Compound & Case & Theory & Remark & Result \\
\hline
non-crystalline In-Zn oxide of metal composition In:Zn = 1:3 & O atom (bonded to 4 Zn; 3.16 Å from the defect) at an O vacancy holding one H (charge -1; as H on metal; the missing O was bonded to 2 In and 1 Zn; nearest metals Zn at 1.9 Å, In at 2.1 Å, In at 2.2 Å, Zn at 2.6 Å and Zn at 2.9 Å) & HSE06 on r2SCAN geometries & such values missed their lab check; a learned potential made the glass; it may ionize in a larger cell; metals trap two of the electrons, and in HSE06 such forms are almost never as stable as charge +1; the sign means little, as η is near 1 & ¹⁷O quadrupolar coupling constant C_Q 2.02 MHz \\
the gas-phase protolysis SiCl3F + HCl → SiCl4 + HF & - & CCSD(T)//ωB97X-D3(BJ) & - & Δ$_r$H(298 K) 55.2 kJ mol⁻¹ \\
a-In–Ga–Zn–O with cation ratio In:Ga:Zn = 3:2:1 & O atom (bonded to 4 In; 3.77 Å from the defect) at interstitial H (charge -1; as a hydroxyl; nearest metals In at 2.5 Å, In at 2.6 Å, Ga at 2.6 Å, In at 2.6 Å and In at 2.8 Å) & DFT (r2SCAN) & not checked against measurements; a learned potential made the glass; it may ionize in a larger cell; metals trap two of the electrons, and in HSE06 such forms are almost never as stable as charge +1; without the cell's charged background, about 0.2 eV higher per unit of positive charge; with the core hole its sign may differ & initial-state oxygen 1s core-electron binding energy minus its mean value in the film without defects -0.12 eV; initial-state chemical shift of the O 1s XPS binding energy from the same atom's defect-free value 0.09 eV \\
adsorbate-free rutile GeO$_2$(110) & recoil ejection of Ge from the surface, Ge knocked outward at 0° to the surface normal, starting 1.09 Å below the highest atom, 6 Ge-O bonds to the substrate, 1.07 nm² supercell at 0 K & DFT (r2SCAN) & - & mean length of its Ge-O bonds to the surface before the kick 1.92 Å; q$_{Bader}$ of the kicked Ge (before the kick) 2.37 e; pre-recoil average Bader net charge of the oxygen atoms bonded to it -1.18 e \\